Calculated properties

crystal  symmetry  theory  D_calc [g cm⁻³]  energy above the lowest-energy combination of other phases [meV atom⁻¹]  cohesion energy [eV/atom]  lab value
CsYZnTe3  Cmcm  r2SCAN  5.02  -21  3.50  density = 5.229 g/cm³ (orthorhombic, 153 K, X-ray density)